Al2SnO5 [Cmcm, No. 63]; AFQMC on the volume (with the RPA's size correction); bulk modulus K calculated with AFQMC 184 GPa; V_AFQMC 10.94 A^3/atom; AFQMC volume correction 0.0 %
Ga2VO4 [Imma, No. 74], element: V; PBEsol+U+V; average linear-response Hubbard U 6.34 eV; mean linear-response V (metal–ligand) 0.83 eV; PBEsol+U+V d-orbital weight at the VBM 75 %
Ba2CaB6O12 [R-3, No. 148]; r2SCAN+rVV10; magnetization M 0.0 μ_B/atom
KNa4Cl5 [R-3m, No. 166]; r2SCAN+rVV10; magnetization M 0.0 μ_B/atom
SrCuO2 [Cmcm]; r2SCAN+U+rVV10; calculated density 5.40 g/cc; decomposition energy (negative if stable) -1 meV per atom; vs experiment: density = 5.32 g/cm³ (single crystal, X-ray density)
BaSc2F8 [C2, No. 5]; diffusion Monte Carlo on cohesion (with LDA's fixed nodes); DMC atomization energy per atom 5.80 eV atom⁻¹
YSc2N3 [P-3m1, No. 164]; r2SCAN+rVV10; bulk modulus B_0 198 GPa
Li6Sn2O7 [P-1, No. 2]; r2SCAN meta-GGA; E_f -2.0 eV atom⁻¹
RbAuTl4 [Pmma, No. 51]; r2SCAN meta-GGA; magnetization M 0.0 μ_B/atom
Ca3NBr3 [P21/m, No. 11]; r2SCAN+rVV10; mean atomic volume 24 A^3/atom
BaSnS2 [P21/c, No. 14]; HSE06 hybrid DFT; computed bandgap energy 2.4 eV; vs experiment: band gap = 2.4 eV (monoclinic)
InAsS4 [I-4, No. 82]; r2SCAN meta-GGA; shear modulus G 11 GPa; Young's modulus E 27 GPa
ZrNi2Al5 [I4/mmm, No. 139]; r2SCAN+DMFT at 600 K with a fixed double counting, paramagnetic; DMFT bandgap E_g in the PM phase 0.0 eV; DMFT mass renormalization 1.10; Sommerfeld coefficient γ per formula unit from DMFT 5.4 mJ/(mol K²); largest equal-time local moment along one axis in DMFT 0.89 Bohr magnetons; largest long-lived local moment along one axis in paramagnetic DMFT 0.00 Bohr magnetons
Al2AsP [I-42d]; AFQMC on cohesion (against r2SCAN+rVV10); ΔE_coh (AFQMC − DFT) -0.09 eV atom⁻¹
Sr3AlSb3 [Cmce, No. 64]; r2SCAN meta-GGA; shear modulus G 21 GPa; Young's modulus E 52 GPa
Ca6N3ClF2 [P-3m1, No. 164]; G0W0 with the Bethe-Salpeter equation (from r2SCAN); computed optical band gap (G0W0-BSE) 3.23 eV; lowest zero-momentum exciton energy E_X (G0W0/BSE) 3.23 eV; lowest singlet exciton binding energy based on G0W0 quasiparticle energies 0.442 eV
PbCl2-type BaF2; r2SCAN meta-GGA; shear modulus G 21 GPa; Young's modulus E 56 GPa; vs experiment: BaF2 (Fm-3m): Young's modulus = 66.03 GPa (surface modulus of uncoated optical substrate); BaF2 (fluorite, Fm-3m): shear modulus = 25.1 GPa
GaCr5Se8 [F-43m, No. 216]; r2SCAN meta-GGA; magnetization M 1.2 μ_B/atom
Zr3WN6 [Ia-3, No. 206]; G0W0 with the Wannier-Mott model (from r2SCAN) (remark: with the binding by the Wannier-Mott model); computed optical band gap (G0W0-BSE) 1.66 eV; lowest zero-momentum exciton energy E_X (G0W0/BSE) 1.66 eV
Co21Sn2B6 [Fm-3m, No. 225]; r2SCAN+DMFT at 600 K with a fixed double counting, paramagnetic; DMFT bandgap E_g in the PM phase 0.0 eV; largest equal-time local moment along one axis in DMFT 1.57 Bohr magnetons; largest long-lived local moment along one axis in paramagnetic DMFT 0.49 Bohr magnetons
Ti4SnSb [P-6m2]; r2SCAN meta-GGA; highest magnetic moment on any atom 0.60 Bohr magnetons; spontaneous magnetization 0.11 T; absolute spin polarisation at the Fermi level 49 %; energy by which FM order is favored over the best competing order 10 meV per magnetic atom
hexagonal FeGe(10-10) surface [P6/mmm, No. 191]; r2SCAN meta-GGA; surface energy γ 1.3 J m-2
hexagonal FeInO3; r2SCAN+U, by a search for non-collinear orders; M_tot (noncollinear) 0.00 μB per formula unit
KZnP [P63/mmc]; LAK; E_f -0.6 eV atom⁻¹
Ag2Ga2Se3S [C2, No. 5]; r2SCAN meta-GGA; calculated density 5.42 g/cc; decomposition energy (negative if stable) 2 meV per atom; E_coh 3.31 eV atom⁻¹
Mo2TeSe3 [P3m1, No. 156]; r2SCAN+rVV10; mean atomic volume 22 A^3/atom
spinel ZnGa2O4 [Fd-3m, No. 227]; AFQMC on the volume (with the RPA's size correction); bulk modulus K calculated with AFQMC 196 GPa; V_AFQMC 10.44 A^3/atom; AFQMC volume correction 1.2 %; vs experiment: bulk modulus = 233 GPa (spinel)
LiBeAs [P4/nmm, No. 129]; derived from the RPA on a second structure type (on r2SCAN's orbitals); absolute RPA energy difference from the half-Heusler structure 61 meV per atom
HoMoB4 [Pbam]; r2SCAN meta-GGA; E_f -0.7 eV atom⁻¹
Na2Pb2Ge2O7(0001) surface [P-3, No. 147]; r2SCAN meta-GGA; E_vac − E_VBM 5.1 eV
Ti3Zn2Ga [P4/mmm, No. 123]; r2SCAN+rVV10; shear modulus G 70 GPa; Young's modulus E 177 GPa
SrCeH5 [Cc]; r2SCAN meta-GGA; E_f -0.6 eV atom⁻¹